DFT results

We ran BEEF-vdW on rev-vdW-DF2 geometries on an ordered monolayer of the carboxylic acid C19H38O2 (R-COOH → RCOO* + ½ H2, R = octadecyl) on clean tantalum (110) surface (molecular coverage 3.72 nm⁻², 2 per periodic cell) (remark: not checked against measurements; a carboxylate has bent over, and binds through its carbon too) and found that its per-molecule reaction energy ΔE_r (from the uncoated surface and gaseous reactant, ΔE_r < 0 favorable) is -4.14 eV.

We ran r²SCAN+rVV10 on rev-vdW-DF2 geometries on an ordered monolayer of the thiol C12H23F3S (R-SH → RS* + H*, R = 12,12,12-trifluorododecyl, H* on a surface anion) on clean rutile TiO2(110) slab (molecular coverage 3.49 nm⁻², 2 per periodic cell) (remark: not checked against measurements; sensitive to the slab's thickness) and found that its per-molecule reaction energy ΔE_r (from the uncoated surface and gaseous reactant, ΔE_r < 0 favorable) is -1.88 eV.